DFT results

amorphous InGaZnO4 of low density (5.24 g/cm³), O atom (bonded to 2 In and 2 Zn; 3.98 Å from the defect) at an O vacancy holding one H (charge -1; as H on metal; the missing O was bonded to 1 In, 2 Ga and 1 Zn; nearest metals Zn at 1.6 Å, In at 2.0 Å, Ga at 2.3 Å, In at 3.2 Å and Ga at 3.4 Å) | HSE06 on r2SCAN geometries (remark: such values missed their lab check; a learned potential made the glass; it may ionize in a larger cell; metals trap two of the electrons, and in HSE06 such forms are almost never as stable as charge +1) | quadrupole coupling C_Q of ¹⁷O 3.24 MHz